At the r2SCAN meta-GGA level, cubic Rh4Zn3Sb (rhodium zinc antimonide) (No. 229) shows an incompressibility of 196 GPa.